{"formula": "pristine RuAl(110)", "case": "surface Ru atom (bonded to 6 Al and 4 Ru, and to N of the adsorbate; 0.3 Å above the adsorbate-free surface's top heavy atom; one of 2 alike) beside intact adsorbed Ti(NMe2)4, 1.00 nm⁻² coverage", "xc": "RPBE ΔSCF on r2SCAN+rVV10 geometries", "remark": "its lab check passed, but had no case like this", "core-level Ru 3d5/2 binding-energy shift (relative to the substrate's own line) [eV]": 0.31}